First-principles data

[r²SCAN molecular dynamics] Cl-substituted α-quartz SiO₂(0001) (9.7 geminal silanols nm⁻² before, 9.7 nm⁻² OH → Cl), recoil ejection of OSiCl3 from the surface, kick along the outward normal to the group OSiCl3 as a whole, which has 1 O-Si bond to the surface and whose O lies 2.95 Å below the highest atom, 1.44 nm² cell at 0 K, one trajectory after a recoil of 21.11 eV: kinetic energy of the OSiCl3 along the normal (at 9.9 fs) = 19.34 eV, kinetic energy of the OSiCl3 along the normal (at 20.25 fs) = 16.62 eV, kinetic energy of the OSiCl3 along the normal (at 32.58 fs) = 12.98 eV, kinetic energy of the OSiCl3 along the normal (at 45.79 fs) = 9.43 eV, kinetic energy of the OSiCl3 along the normal (at 63.01 fs) = 5.21 eV, kinetic energy of the OSiCl3 along the normal (at 82.93 fs) = 4.49 eV